We ran r2SCAN on intermetallic LaGaZn (C2/m, monoclinic) and found that its average distance from the Zn site to its 4 nearest neighbors is 2.743 Å.

When the silver zinc indium sulfide AgZnInS3 (Cm, monoclinic) is calculated with r2SCAN, the average distance from the Zn site to its 4 nearest neighbors is 2.347 Å.

When the sodium thallium zinc sulfide NaTlZnS2 (C2/m, monoclinic) is calculated with r2SCAN, the average distance from the Zn site to its 4 nearest neighbors is 2.385 Å.

We ran r2SCAN on the zinc cadmium oxide ZnCd2O3 (Cc, monoclinic) and found that its average distance from the Zn site to its 4 nearest neighbors is 1.975 Å.

When ordered ZnS0.25Se0.75 (Cm, monoclinic) is calculated with r2SCAN, the average distance from the Zn site to its 4 nearest neighbors is 2.425 Å.

When ordered ZnPbAs0.5PSb0.5 (C2, monoclinic) is calculated with r2SCAN, the average distance from the Zn site to its 4 nearest neighbors is 2.470 Å.

When ordered Mg0.25Zn0.5Hg0.25Te (Pm, monoclinic) is calculated with r2SCAN, the average distance from the Zn site to its 4 nearest neighbors is 2.684 Å.

When ZnHg3TeSe3 (Cm) is calculated with r2SCAN, the average distance from the Zn site to its 4 nearest neighbors is 2.511 Å.